Simulation summary

Calculations on a-WN (without spin, neighbours within 0.45 Å of the summed covalent radii) with r²SCAN (remark: a learned potential made the glass) yield a mean N-W distance of 2.11 Å and a mean W-W distance of 3.06 Å.